Simulation summary

bare β-Si3N4 (0001) surface, N atom (bonded to 2 C and Si, and to Si of the surface; N-C 1.51 to 1.52 Å, N-Si 1.93 Å, N-surface Si 1.86 Å) of intact adsorbed SiH2(NEt2)2, adsorption density 0.67 nm⁻² | HSE06 ΔSCF on r2SCAN+rVV10 geometries (remark: its lab check passed, but had no case like this; the surface is metastable, as it has a lower form; partly dissociated, with a bond stretched by over 18%; at best metastable, as a reacted form is lower) | BE(N 1s) relative to E_vac of the surface prior to adsorption (single-line experimental calibration): 405.24 eV | ΔBE(N 1s) vs. the substrate peak: 2.58 eV